r2SCAN predicts that Mn2Ni3Ga in C2/m has a largest atomic moment of 3.68 μB, a magnetisation of 1.52 T, a size of the spin polarisation at Fermi level of 18 % and a lead of parallel spins over the best other order of 38 meV per magnetic atom.

r2SCAN predicts that Mn2Co4Ga in R-3m, rhombohedral has a largest atomic moment of 3.12 μB, a magnetisation of 1.62 T, a size of the spin polarisation at Fermi level of 40 % and a lead of parallel spins over the best other order of 42 meV per magnetic atom.

r2SCAN gives Sc9B in C2/m, monoclinic (remark: the magnetic order is undecided) a largest atomic moment of 0.50 μB, a magnetisation of 0.30 T, a size of the spin polarisation at Fermi level of 1 % and a lead of parallel spins over the best other order of 1 meV per magnetic atom.

r2SCAN gives CaLa2IrO6 in P-1, triclinic a largest atomic moment of 0.48 μB, a magnetisation of 0.00 T and a lead of parallel spins over the best other order of -2 meV per magnetic atom.

r2SCAN gives Mn4Ni3Al in Imm2, orthorhombic a largest atomic moment of 3.59 μB, a magnetisation of 0.98 T, a size of the spin polarisation at Fermi level of 33 % and a lead of parallel spins over the best other order of -149 meV per magnetic atom.

r2SCAN gives Mg5Fe2O8 in P-3m1, trigonal a largest atomic moment of 3.47 μB, a magnetisation of 0.00 T and a lead of parallel spins over the best other order of -340 meV per magnetic atom.

r2SCAN gives Sr2TaP2 in P4_2/mnm, tetragonal a largest atomic moment of 0.20 μB, a magnetisation of 0.00 T, a size of the spin polarisation at Fermi level of 0.00 % and a lead of parallel spins over the best other order of -15 meV per magnetic atom.

r2SCAN+U gives BaLaMnF7 in P-1 (remark: the magnetic order is undecided) a largest atomic moment of 4.21 μB, a magnetisation of 0.38 T and a lead of parallel spins over the best other order of 0.0 meV per magnetic atom.